C<sub>5</sub>NbSi<sub>2</sub>Ti<sub>2</sub> [P3m1], Si-site Sb (site 1 of 2), 1 out of 8 / WC (remark: doubtful: it includes the strain energy of another functional's geometry) / ΔE<sub>sub</sub>: 2.93 eV
As<sub>2</sub>O<sub>3</sub>, freestanding sheet / HSE12 / calculated largest energy gap near the Fermi level: 5.471 eV / calculated occupied-unoccupied gap: 5.471 eV
NbPdZr<sub>2</sub> [P4/mmm], (110) slab, 7.1 Å thick film / HSE / work function: 4.07 eV
Cd<sub>4</sub>MgO<sub>8</sub>Zn<sub>3</sub> [P3m1], neutral Zn-site vacancy (site 1 of 3), 48-atom supercell / r²SCAN / mean outward relaxation of the nearest neighbours around the defect: 0.257 Å / largest displacement magnitude among host-lattice atoms: 0.279 Å